## gaseous As(NH2)⁻, doublet, anion of: amidoarsenic
ωB97X-D3(BJ) results
Hirshfeld charge on the As atom: -0.74 e
Hirshfeld charge on the amido ligand: -0.26 e
Hirshfeld spin population on the As atom: 0.88
Hirshfeld spin population on the amido ligand: 0.12